Simulation summary

[r2SCAN meta-GGA] Sm5Pt2O12 (space group C2/m, No. 12): V/N = 14.1 Å³ per atom